DFT results

F⁺ elimination from InOF⁺ in vacuum to yield InO
functional: ωB97M-V//ωB97X-D3(BJ)
remark: not checked against measurements
dissociation energy at 0 K: 11.62 eV

polar orthorhombic (Pca21) Hf0.5Zr0.5O2 with Mg on 3.12% of the cation sites and compensating vacancies on 1.56% of the O sites, stress-free, one quasi-random Zr16Hf15MgO63 cell, uniform polarization reversal with oxygen crossing the cation planes, through Pbcm
functional: HSE06 on r²SCAN+rVV10 geometries
calculated band gap (at the transition state): 5.0 eV

amorphous InGaZnO₄ (a-InGaZnO₄), O atom (bonded to 1 In, 2 Ga and 1 Zn; 3.60 Å from the defect) at interstitial H (charge +1; as a hydroxyl; nearest metals Ga at 2.5 Å, Zn at 2.5 Å, Zn at 2.7 Å, Ga at 2.7 Å and Ga at 2.8 Å)
functional: r2SCAN
remark: such values missed their lab check; a learned potential made the glass; includes a lasting rearrangement of the glass
quadrupole coupling C_Q of ¹⁷O: 3.06 MHz
field-gradient asymmetry η: 0.57

rearranged F-containing amorphous HfO₂ after adsorption of 6.7 HF/nm², removal of one surface atom as H2O(g), A = 1.20 nm² per surface cell
functional: HSE06//r²SCAN+rVV10
remark: not checked against measurements; a rebuilt layer, which a real surface needn't reach; an upper bound; one patch of a glass that a learned potential made
removal energy (at the easiest site found, with any ligands taken from the surface): 0.86 eV

W(110) slab, initially bare, with H surface coverage of 21.2 atoms per square nanometre, reaction H(g) → H(surface), A = 0.85 nm² per surface cell
functional: rev-vdW-DF2//r²SCAN+rVV10
remark: r2SCAN+rVV10 missed its lab check
mean reaction energy (from zero up to this coverage): -2.95 eV

dimer-reconstructed Si(100)-(2×1) surface with each dimer atom capped by one Cl, etch step (*Si)2SiCl2 → the surface without it + SiCl2(g) (SiCl2 leaving; once the site has reacted with 1 Cl2), A = 1.18 nm² per surface cell
functional: rev-vdW-DF2//r²SCAN+rVV10
remark: r2SCAN+rVV10 missed its lab check on barriers; includes the strain of a crowded layer
activation barrier: 1.09 eV
reverse barrier (from the adsorbed products): 0.19 eV
overall barrier (largest rise from any state to a later one, desorption included): 1.15 eV

butanal adsorbed on bare Mo(110), associative (non-dissociative) adsorption at 0.89 nm⁻²
functional: rev-vdW-DF2
remark: the same calculation in r2SCAN+rVV10 missed its lab check
adsorption energy (negative if bound): -2.31 eV

zinc-blende Si₀.₅Ge₀.₅, P incorporated on the Ge sublattice complexed with interstitial H, ordered alloy, q = 0, C3v
functional: RPBE at r²SCAN's lattice
bond length H-Si (at the defect, 64-site cell, one k-point): 1.570 Å
mean distance from P to 3 Si neighbours (for the defect's P, 64-site cell, one k-point): 2.321 Å

gas-phase silylation Ir(CH2CHCHCH2)Cp + SiH4 → Ir(CH2CHCHCH2)(SiH3) + CpH
functional: PW6B95-D3(BJ)//ωB97X-D3(BJ)
remark: not checked against measurements
reaction enthalpy at 298 K: 204.5 kJ/mol

aq. reaction producing GeH(GeH₃)₂(ONH₂) + H₂ from NH₂OH + GeH₂(GeH₃)₂, in pure water, 1 M undissociated molecules, continuum solvation only
functional: DLPNO-CCSD(T)/CBS//B3LYP-D4 plus ωB97M-V/SMD solvation
remark: checked against only a few measurements
Gibbs energy of reaction at 25 °C: 11.0 kJ/mol

a parallel bilayer of WSe2 in AbA BcB stacking, at -4% biaxial strain, sites lettered from the bottom, anions in capitals
functional: LDA
remark: not checked against measurements
calculated band gap: 1.2 eV

Ti(OH) + F⁻ channel of DEA to gaseous TiF(OH)
functional: PBE0-D3(BJ)//ωB97X-D3(BJ)
remark: not checked against measurements; a ground state's spin is unsure
thermochemical threshold energy at 0 K: 3.21 eV